Calculated properties

LDA gives tetragonal Cl4Na2O2Ru (I4/mmm) an electron band mass of 1.57 m_0.

r²SCAN gives hexagonal B4ScTi (P6/mmm) ((1+1) SL) a ΔEf of -1.02 eV atom⁻¹.

PBEsol gives hexagonal In2LaNi4Sc (P-6m2) a stiffness matrix element C33 of 118.2 GPa, a stiffness matrix element C44 of 34.67 GPa, a ν_VRH of 0.345, a polycrystalline longitudinal sound velocity of 4.280 km s⁻¹, a transverse sound velocity vt of the polycrystalline aggregate of 2.082 km s⁻¹ and a Debye temperature from elastic wave velocities of 269.8 K.

r2SCAN+rVV10 predicts that monoclinic Ge3Se3SnTe (Pm) (-0.8% (001) biaxial strain) (remark: without LO-TO splitting) has a highest optical phonon frequency at Γ of 224 1/cm.